DFT results

When hexagonal CuLaSb (space group P-6m2) is calculated with DFT-r2SCAN, the bare Drude plasma energy is 3.16 eV, the lowest of the three principal unscreened plasma energies is 2.83 eV, the lowest plasmon energy is 0.75 eV, the interband threshold energy Eib is 1.04 eV, the transparency window width above the plasmon energy is 0.30 eV and the total solar absorptance of an opaque surface is 57 %. When monoclinic Zn3Ag2Sr2 (space group C2/m) is calculated with DFT-r2SCAN, the bare Drude plasma energy is 4.61 eV, the lowest of the three principal unscreened plasma energies is 2.92 eV, the lowest plasmon energy is 8.74 eV, the LSPR quality factor −ε′/ε″ (λ = 633 nm) is 1.2, the total solar absorptance of an opaque surface is 29 % and the visible light transmittance of a 10 nm film is 42 %. When BaBi2Sb (space group P4/mmm) is calculated with r²SCAN+rVV10, the bare Drude plasma energy is 6.38 eV, the lowest of the three principal unscreened plasma energies is 6.26 eV, the lowest plasmon energy is 11.13 eV, the LSPR quality factor −ε′/ε″ (λ = 633 nm) is 1.3, the total solar absorptance of an opaque surface is 24 % and the visible light transmittance of a 10 nm film is 30 %. We ran DFT-r2SCAN on Mg4Ir7Ge6 (space group Im-3m) and found that its bare Drude plasma energy is 2.63 eV, its lowest plasmon energy is 19.95 eV, its total solar absorptance of an opaque surface is 54 %, its visible light transmittance of a 10 nm film is 24 % and its average interband ε₂ between 800 and 2500 nm is 18.